Computed values

With r²SCAN+U+rVV10, we obtain for orthorhombic Cl₂ITi (space group Amm2) a distance between the nearest titanium and chlorine atoms of 2.42 angstrom and a distance between the nearest titanium and iodine atoms of 2.79 angstrom.
Calculations on tetragonal InTiZnZr (space group P4mm) with DFT-r2SCAN yield a mean Bader basin volume V_Bader of Zr of 17.1 Å^3, a mean Bader basin volume V_Bader of Ti of 13.4 Å^3, a mean Bader basin volume V_Bader of Zn of 19.8 Å^3 and a mean Bader basin volume V_Bader of In of 24.8 Å^3.
With r²SCAN+U+rVV10, we obtain for tetragonal Cl₄FRb₂V (space group P4/mmm) a distance between the nearest vanadium and fluorine atoms of 1.99 angstrom, a distance between the nearest vanadium and chlorine atoms of 2.39 angstrom and a distance between the nearest rubidium and chlorine atoms of 3.30 angstrom.
Calculations on orthorhombic Ba₃H₅I (space group Cmcm) with DFT-HSE06 yield a calculated electronic band gap of 3.47 eV.
With DFT-r2SCAN, we obtain for tetragonal Cu₃Pt (space group I4/mmm) an imaginary part of the interband dielectric function at 0.5 eV of 36, an imaginary part of the interband dielectric function at 0.75 eV of 27, an imaginary part of the interband dielectric function at 1 eV of 22, an imaginary part of the interband dielectric function at 1.25 eV of 27, an imaginary part of the interband dielectric function at 1.5 eV of 26 and an imaginary part of the interband dielectric function at 2 eV of 18.
With r²SCAN+rVV10, we obtain for triclinic C₇H₁₇NO₇S (space group P-1) a C 2p orbital occupancy per atom of 2.8, a VBM-referenced center of mass of the occupied C 2p partial DOS of -4.99 eV, a H 1s orbital occupancy per atom of 0.6, a VBM-referenced center of mass of the occupied H 1s partial DOS of -5.50 eV, an O 2p orbital occupancy per atom of 4.8 and a VBM-referenced center of mass of the occupied O 2p partial DOS of -3.08 eV.
With DFT-r2SCAN, we obtain for Ca3ScZr2As6 (space group C2/m) a distance between the nearest zirconium and arsenic atoms of 2.75 angstrom, a distance between the nearest scandium and arsenic atoms of 2.76 angstrom and a distance between the nearest calcium and arsenic atoms of 2.95 angstrom.
Calculations on orthorhombic As₃Ba₃In (space group Pnma) with r²SCAN+rVV10 yield a modulus of rigidity of 20.0 GPa, a modulus of elasticity in tension of 50.3 GPa, a Poisson's ratio ν of 0.26, a D_calc of 5.36 g/cm3, a bulk modulus (K) of 34.1 GPa and a universal anisotropy index (5G_V/G_R + K_V/K_R − 6) of 0.17.